{"compound": "Ba3Ir2Zn7", "space_group": "I4/mmm, tetragonal", "system": "iridium-193 Mössbauer spectra", "method": "r2SCAN", "quadrupole splitting (QS) at the Ir site [mm/s]": 2.25, "V_zz at the Ir nucleus [×10²¹ V/m²]": 14.6, "EFG asymmetry parameter η at the Ir site": 0.00}
{"compound": "La3Mg3IrPt2", "space_group": "P-62m", "system": "193Ir Mössbauer spectrum", "method": "r2SCAN", "quadrupole splitting (QS) at the Ir site [mm/s]": 0.50, "V_zz at the Ir nucleus [×10²¹ V/m²]": 3.27, "EFG asymmetry parameter η at the Ir site": 0.00}
{"compound": "Ga2InIr2", "space_group": "P4/mbm, tetragonal", "system": "iridium-193 Mössbauer spectra", "method": "r2SCAN", "quadrupole splitting (QS) at the Ir site [mm/s]": -2.03, "V_zz at the Ir nucleus [×10²¹ V/m²]": -11.8, "EFG asymmetry parameter η at the Ir site": 0.84}
{"compound": "Ag5Au2Zn5", "space_group": "C2/m, monoclinic", "system": "gold-197 Mössbauer spectra", "method": "r2SCAN", "quadrupole splitting (QS) at the Au site [mm/s]": 0.71, "V_zz at the Au nucleus [×10²¹ V/m²]": 6.58, "EFG asymmetry parameter η at the Au site": 0.25}
{"compound": "Pd6AuBi3", "space_group": "C2/m", "system": "197Au Mössbauer spectrum", "method": "r2SCAN", "quadrupole splitting (QS) at the Au site [mm/s]": -2.79, "V_zz at the Au nucleus [×10²¹ V/m²]": -24.1, "EFG asymmetry parameter η at the Au site": 0.76}
{"compound": "AuBa2Mg", "space_group": "Amm2, orthorhombic", "system": "gold-197 Mössbauer spectra", "method": "r2SCAN", "quadrupole splitting (QS) at the Au site [mm/s]": 1.42, "V_zz at the Au nucleus [×10²¹ V/m²]": 12.1, "EFG asymmetry parameter η at the Au site": 0.82}
{"compound": "Au2Ba3Sn2", "space_group": "C2/m, monoclinic", "system": "gold-197 Mössbauer spectra", "method": "r2SCAN", "quadrupole splitting (QS) at the Au site [mm/s]": 4.40, "V_zz at the Au nucleus [×10²¹ V/m²]": 40.1, "EFG asymmetry parameter η at the Au site": 0.45}
{"compound": "AuBaPRh", "space_group": "P4/nmm, tetragonal", "system": "gold-197 Mössbauer spectra", "method": "r2SCAN", "quadrupole splitting (QS) at the Au site [mm/s]": 4.49, "V_zz at the Au nucleus [×10²¹ V/m²]": 42.3, "EFG asymmetry parameter η at the Au site": 0.00}
{"compound": "AgAuBi6", "space_group": "R-3, rhombohedral", "system": "gold-197 Mössbauer spectra", "method": "r²SCAN+rVV10", "quadrupole splitting (QS) at the Au site [mm/s]": 1.25, "V_zz at the Au nucleus [×10²¹ V/m²]": 11.8, "EFG asymmetry parameter η at the Au site": 0.00}
{"compound": "Au2Mg2Zn", "space_group": "P4/mbm, tetragonal", "system": "gold-197 Mössbauer spectra", "method": "r2SCAN", "quadrupole splitting (QS) at the Au site [mm/s]": 0.70, "V_zz at the Au nucleus [×10²¹ V/m²]": 6.53, "EFG asymmetry parameter η at the Au site": 0.32}
{"compound": "AlFeIr2", "space_group": "P4/mmm, tetragonal", "system": "iridium-193 Mössbauer spectra", "method": "r2SCAN", "quadrupole splitting (QS) at the Ir site [mm/s]": 0.21, "V_zz at the Ir nucleus [×10²¹ V/m²]": 1.35, "EFG asymmetry parameter η at the Ir site": 0.00}
{"compound": "CuIn3Ir2La3", "space_group": "P-62m, hexagonal", "system": "iridium-193 Mössbauer spectra", "method": "r2SCAN", "quadrupole splitting (QS) at the Ir site [mm/s]": 4.72, "V_zz at the Ir nucleus [×10²¹ V/m²]": 30.6, "EFG asymmetry parameter η at the Ir site": 0.00}
{"compound": "Sc2PdAu", "space_group": "P4/mmm", "system": "197Au Mössbauer spectrum", "method": "r2SCAN", "quadrupole splitting (QS) at the Au site [mm/s]": -0.33, "V_zz at the Au nucleus [×10²¹ V/m²]": -3.09, "EFG asymmetry parameter η at the Au site": 0.00}
{"compound": "Pd8AuGa2", "space_group": "Immm", "system": "197Au Mössbauer spectrum", "method": "r2SCAN", "quadrupole splitting (QS) at the Au site [mm/s]": 0.41, "V_zz at the Au nucleus [×10²¹ V/m²]": 3.64, "EFG asymmetry parameter η at the Au site": 0.57}
{"compound": "IrPd2Al8", "space_group": "C2/m", "system": "193Ir Mössbauer spectrum", "method": "r2SCAN", "quadrupole splitting (QS) at the Ir site [mm/s]": 3.38, "V_zz at the Ir nucleus [×10²¹ V/m²]": 19.8, "EFG asymmetry parameter η at the Ir site": 0.83}
{"compound": "AuIn2Li8", "space_group": "R-3m, rhombohedral", "system": "gold-197 Mössbauer spectra", "method": "r2SCAN", "quadrupole splitting (QS) at the Au site [mm/s]": 1.17, "V_zz at the Au nucleus [×10²¹ V/m²]": 11.0, "EFG asymmetry parameter η at the Au site": 0.00}